Calculated properties

When one CO molecule in SiO2 in the amorphous state (at one cell's bottleneck, in a ring of 8 Si and 8 O atoms, centred 2.08 Å from the nearest atom of the undisturbed glass, closest contact O to O 2.57 Å, at the transition state) is calculated with r2SCAN+rVV10 (remark: a learned potential made the glass), the net charge of the molecule from Bader analysis is -0.02 e, the bond length of the molecule is 1.138 Å, the maximum atomic displacement of the glass is 0.53 Å and the glass strain energy is 0.49 eV.